Computed values

With full matrix elements in PBEsol, on HSE06's bands, we obtain for chalcopyrite BeGeN2 (carriers: holes) a hole mobility μh (full matrix elements) of 130 cm²/Vs.